Simulation summary

According to r2SCAN meta-GGA, La-doped tetragonal (P42/nmc) ZrO2 with La on 12.5% of cation sites and compensating vacancies on 3.12% of O sites (clamped to the polar phase's (001) plane at +2% biaxial strain, in its own lowest orientation, one quasi-random Zr28La4O62 cell) (remark: the same calculation in r2SCAN+rVV10 missed its lab check; the polar phase is strongly distorted; the tetragonal cell is distorted, and is tetragonal only on average) has an energy above the polar Pca2_1 film of -28.8 meV per formula unit. At the DFT (PBEsol) level, Sn-doped tetragonal ZrO2 (P42/nmc) with 6.25% of the cation sites substituted (clamped to the polar phase's (001) plane at -2% biaxial strain, in its own lowest orientation, one quasi-random Zr30Sn2O64 cell) (remark: the same calculation in r2SCAN+rVV10 missed its lab check) shows an energy above the polar Pca2_1 film of 17.6 meV per formula unit. At the r2SCAN+rVV10 level, La-doped m-HfO2 (P21/c), 6.25 cat% La, with 1.56% compensating O vacancies (clamped to the polar phase's (111) plane at +3% biaxial strain, in its own lowest orientation, one quasi-random Hf30La2O63 cell) (remark: not checked against measurements) shows an energy above the polar Pca2_1 film of -37.1 meV per formula unit. At the HSE06 on r2SCAN+rVV10 geometries level, polar Pca2₁ HfO2 containing Y on 12.5% of cation sites together with compensating O-site vacancies on 3.12% of O sites (clamped to the polar phase's (001) plane at 0% biaxial strain, in its own lowest orientation, one quasi-random Hf28Y4O62 cell) (remark: not checked against measurements) shows an energy above the polar Pca2_1 film of 0.0 meV per formula unit. According to DFT-LDA, Ca-doped tetragonal (P42/nmc) HfO2 with Ca on 6.25% of cation sites and compensating vacancies on 3.12% of O sites (clamped to the polar phase's (111) plane at -2% biaxial strain, in its own lowest orientation, one quasi-random Hf30Ca2O62 cell) (remark: the same calculation in r2SCAN+rVV10 missed its lab check; the tetragonal cell is distorted, and is tetragonal only on average) has an energy above the polar Pca2_1 film of -42.8 meV per formula unit. According to DFT-LDA, polar Pca2₁ HfO2 containing Gd on 6.25% of cation sites together with compensating O-site vacancies on 1.56% of O sites (clamped to the polar phase's (001) plane at -1% biaxial strain, in its own lowest orientation, one quasi-random Hf30Gd2O63 cell) (remark: not checked against measurements) has an energy above the polar Pca2_1 film of 0.0 meV per formula unit. According to r2SCAN meta-GGA, polar orthorhombic (Pca21) ZrO2 (clamped to the polar phase's (011) plane at +1% biaxial strain, in its own lowest orientation) (remark: not checked against measurements) has an energy above the polar Pca2_1 film of 0.0 meV per formula unit. According to DFT-LDA, polar Pca2₁ HfO2 containing La on 12.5% of cation sites together with compensating O-site vacancies on 3.12% of O sites (clamped to the polar phase's (001) plane at 0% biaxial strain, in its own lowest orientation, one quasi-random Hf28La4O62 cell) (remark: not checked against measurements) has an energy above the polar Pca2_1 film of 0.0 meV per formula unit. According to DFT-LDA, polar orthorhombic (Pca21) HfO2 with Mg on 6.25% of the cation sites and compensating vacancies on 3.12% of the O sites (clamped to the polar phase's (111) plane at 0% biaxial strain, in its own lowest orientation, one quasi-random Hf30Mg2O62 cell) (remark: not checked against measurements) has an energy above the polar Pca2_1 film of 0.0 meV per formula unit. At the r2SCAN+rVV10 level, Sr:Hf0.5Zr0.5O2 in the antipolar Pbca phase, 3.12 cation% Sr, with compensating V_O on 1.56% of O sites (clamped to the polar phase's (001) plane at -3% biaxial strain, in its own lowest orientation, one quasi-random Zr16Hf15SrO63 cell) (remark: not checked against measurements) shows an energy above the polar Pca2_1 film of -88.7 meV per formula unit. According to HSE06 on r2SCAN+rVV10 geometries, antipolar o-Hf0.5Zr0.5O2 (Pbca) (clamped to the polar phase's (011) plane at -2% biaxial strain, in its own lowest orientation, one quasi-random Hf16Zr16O64 cell) (remark: not checked against measurements) has an energy above the polar Pca2_1 film of -15.8 meV per formula unit. At the HSE06 on r2SCAN+rVV10 geometries level, Ti:ZrO2 in the antipolar Pbca phase, 12.5 cation% Ti (clamped to the polar phase's (111) plane at +2% biaxial strain, in its own lowest orientation, one quasi-random Zr28Ti4O64 cell) (remark: not checked against measurements; the polar phase is strongly distorted) shows an energy above the polar Pca2_1 film of 44.9 meV per formula unit. According to r2SCAN meta-GGA, anion-doped polar o-ZrO2 with 3.12% of the anion sites occupied by N and 1.56% of the O sites vacant as charge compensation (clamped to the polar phase's (001) plane at 0% biaxial strain, in its own lowest orientation, Zr32O61N2 cell) (remark: not checked against measurements) has an energy above the polar Pca2_1 film of 0.0 meV per formula unit. At the HSE06 on r2SCAN+rVV10 geometries level, polar orthorhombic (Pca21) ZrO2 with La on 6.25% of the cation sites and compensating vacancies on 1.56% of the O sites (clamped to the polar phase's (001) plane at -3% biaxial strain, in its own lowest orientation, one quasi-random Zr30La2O63 cell) (remark: not checked against measurements) shows an energy above the polar Pca2_1 film of -52.8 meV per formula unit. At the DFT (PBEsol) level, In-doped tetragonal (P42/nmc) HfO2 with In on 6.25% of cation sites and compensating vacancies on 1.56% of O sites (clamped to the polar phase's (111) plane at 0% biaxial strain, in its own lowest orientation, one quasi-random Hf30In2O63 cell) (remark: the same calculation in r2SCAN+rVV10 missed its lab check; the tetragonal cell is distorted, and is tetragonal only on average) shows an energy above the polar Pca2_1 film of 44.5 meV per formula unit. According to DFT-LDA, polar Pca2₁ HfO2 containing Er on 6.25% of cation sites together with compensating O-site vacancies on 1.56% of O sites (clamped to the polar phase's (111) plane at -2% biaxial strain, in its own lowest orientation, one quasi-random Hf30Er2O63 cell) (remark: not checked against measurements) has an energy above the polar Pca2_1 film of -0.7 meV per formula unit. According to DFT-LDA, Y:HfO2 in the antipolar Pbca phase, 6.25 cation% Y, with compensating V_O on 1.56% of O sites (clamped to the polar phase's (001) plane at +2% biaxial strain, in its own lowest orientation, one quasi-random Hf30Y2O63 cell) (remark: not checked against measurements) has an energy above the polar Pca2_1 film of -21.2 meV per formula unit. According to DFT-LDA, monoclinic (P21/c) Hf0.5Zr0.5O2 with Mg on 6.25% of the cation sites and compensating vacancies on 3.12% of the O sites (clamped to the polar phase's (001) plane at -2% biaxial strain, in its own lowest orientation, one quasi-random Hf15Zr15Mg2O62 cell) (remark: not checked against measurements) has an energy above the polar Pca2_1 film of -29.3 meV per formula unit. According to DFT-LDA, polar orthorhombic (Pca21) HfO2 with Sc on 6.25% of the cation sites and compensating vacancies on 1.56% of the O sites (clamped to the polar phase's (001) plane at +2% biaxial strain, in its own lowest orientation, one quasi-random Hf30Sc2O63 cell) (remark: not checked against measurements) has an energy above the polar Pca2_1 film of -14.1 meV per formula unit.